Si, H interstitial defect, -1 charge state, 1 × 10²⁰ defects per cm³, excluding phonon scattering by free carriers / PBEsol (partly with r2SCAN force constants) + T-matrix and Boltzmann transport (remark: the same calculation in r2SCAN missed its lab check on dopants that give free carriers; from a small supercell, whose images affect the defect strongly) / κ_L reduction at 300 K: 25 % / defect contribution to the thermal resistivity at 300 K: 2.5 m K/kW
the gas-phase dissociation NbI2⁻ → NbI⁻ + I / ωB97M-V//ωB97X-D3(BJ) (remark: not checked against measurements; a ground state's spin is unsure) / dissociation energy at 0 K: 4.15 eV